DFT results

| formula | symmetry | system | functional | remark | result | experimental value |
|---|---|---|---|---|---|---|
| Nb2SSe2Te | P3m1 | keeping the Mo2SSe2Te lattice | DFT-PBEsol | - | DOS near EF (about ±0.2 eV) 1.144 states/eV per atom | - |
| CuGaCd | Pmmm | - | WC | - | DOS near EF (about ±0.2 eV) 0.308 states/eV per atom; mean magnitude of the group velocity on the Fermi surface 10.73 10⁵ m/s | - |
| tetragonal dimolybdenum boride | - | biaxially strained by -2% in the (001) plane | WC | - | DOS near EF (about ±0.2 eV) 0.676 states/eV per atom | - |
| MnSn2 (manganese distannide) | I4/mcm | - | DFT-PBEsol | - | DOS near EF (about ±0.2 eV) 0.531 states/eV per atom; spin polarization ratio near the Fermi energy -32.21 %; maximum spin magnetic moment on a single atom 2.253 μ_B | ordered moment 2.36 μB (CuAl2 (C16) type, for Mn, 77 K, neutron diffraction) |
| CoRuGeSi | Pmm2 | keeping the CoNiGeSi lattice | LAK | - | DOS near EF (about ±0.2 eV) 0.602 states/eV per atom; mean magnitude of the group velocity on the Fermi surface 2.869 10⁵ m/s; spin polarization ratio near the Fermi energy -42.56 %; maximum spin magnetic moment on a single atom 1.201 μ_B | - |
| IrCo2NiAl4 | Pmm2 | - | DFT-r2SCAN | - | DOS near EF (about ±0.2 eV) 0.264 states/eV per atom; spin polarization ratio near the Fermi energy 40.46 %; maximum spin magnetic moment on a single atom 0.878 μ_B | - |
| LiNbO3-type manganese metastannate | - | biaxially strained by -2% in the (0001) plane | DFT-PBEsol | doubtful | DOS near EF (about ±0.2 eV) 0.102 states/eV per atom | - |
| AuAgCd6 | R-3m | keeping the AuAgIn6 lattice | DFT-PBE | - | DOS near EF (about ±0.2 eV) 0.380 states/eV per atom | - |
| FeCuSi2 | Pmn2_1 | - | DFT-PBE | - | DOS near EF (about ±0.2 eV) 0.274 states/eV per atom; spin polarization ratio near the Fermi energy 40.44 %; maximum spin magnetic moment on a single atom 1.004 μ_B | - |
| B1 lanthanum antimonide | - | external pressure of 0.5 GPa | DFT-PBE | - | DOS near EF (about ±0.2 eV) 0.138 states/eV per atom | - |
| A7 antimony | - | uniaxially strained by +0.5% along [11-20] | DFT-PBE | doubtful | DOS near EF (about ±0.2 eV) 0.059 states/eV per atom | - |
| Pt6TiSi2 | P-6 | at 9 GPa | DFT-PBEsol | - | DOS near EF (about ±0.2 eV) 0.220 states/eV per atom | - |
| Ag2AuSn | P3m1 | +1% biaxial strain in the (0001) plane | DFT-PBEsol | doubtful | DOS near EF (about ±0.2 eV) 0.316 states/eV per atom | - |
| Ba2BiTaO6 | P4/mmm | keeping the Pb2BiTaO6 lattice | LAK | doubtful | DOS near EF (about ±0.2 eV) 0.096 states/eV per atom | - |
| Ta2MoN3 | P-6 | - | DFT-PBE | - | DOS near EF (about ±0.2 eV) 0.439 states/eV per atom; ħω_p (directional average) 4.045 eV; basal-plane Drude plasma energy ħω_p 4.090 eV; ωp ∥ c 3.953 eV; directionally averaged resistivity–mean free path product 12.70 10⁻¹⁶ Ω m²; ρλ perpendicular to the c-axis 12.43 10⁻¹⁶ Ω m² | - |
| RuCo2Si6 | P-3m1 | biaxially strained by -1% in the (11-20) plane | DFT (LDA) | - | DOS near EF (about ±0.2 eV) 0.341 states/eV per atom; mean biaxial stress (tension positive) -2.899 GPa | - |